DFT results

## C2/m TaAs2(20-1) on Pm-3m ScPt3(110)
r²SCAN+rVV10 results
work per unit area to separate the interface into two free surfaces: 3.15 J/m²
smallest cross-interface atomic separation: 2.31 Å
junction contact potential: 0.56 eV

## Pnnm NiSb2(101) on P42/mnm FeGa3(001)
r²SCAN+rVV10 results
remark: this method failed a lab check: work of separation
work per unit area to separate the interface into two free surfaces: 2.08 J/m²

## tetragonal Ba<sub>2</sub>TiSi<sub>2</sub>O<sub>8</sub>(100) on an orthorhombic SrCaSi(100) substrate
r²SCAN+rVV10 results
work per unit area to separate the interface into two free surfaces: 0.87 J/m²
smallest cross-interface atomic separation: 2.23 Å
interfacial dipole energy: 0.16 eV

## monoclinic InNbO<sub>4</sub>(110) on a cubic CdSe(110) substrate
r²SCAN+rVV10 results
work per unit area to separate the interface into two free surfaces: 0.52 J/m²
smallest cross-interface atomic separation: 2.24 Å
interfacial dipole energy: -0.19 eV